First-principles data

a-SiO₂ (normal density, bond-switching model), one Cl2 molecule, at one cell's lowest site, centred 2.79 Å from the nearest atom of the undisturbed glass, closest contact Cl to O 3.02 Å, at rest by r²SCAN+rVV10 (remark: the glass is a bond-switching model) => net Bader charge on the molecule 0.01 e, internuclear distance of the molecule's bond 1.980 angstrom, max. glass-atom displacement 0.41 angstrom, E_strain (glass) 0.13 eV
SnO₂ glass, one H2 molecule, at one cell's lowest site, centred 2.32 Å from the nearest atom of the undisturbed glass, closest contact H to O 2.01 Å, at rest by r²SCAN+rVV10 (remark: a learned potential made the glass; for the intact gas, which may also react with the glass) => net Bader charge on the molecule 0.00 e, internuclear distance of the molecule's bond 0.754 angstrom, max. glass-atom displacement 0.09 angstrom, E_strain (glass) 0.05 eV